Calculated properties

Compound & Space group & Case & Method & ΔV/V$_{0}$ [%] \\
\hline
CGe$_{2}$Si & P3m1 & at 0.5 GPa & rev-vdW-DF2 & -0.896 \\